Simulation summary

compound; symmetry; theory; remark; energy of mixing from CoAg and CoPd in the R-3m structure [meV/atom]
rhombohedral Co4Ag3Pd; R-3m; PBE; doubtful: it includes the strain energy of another functional's geometry; 8.948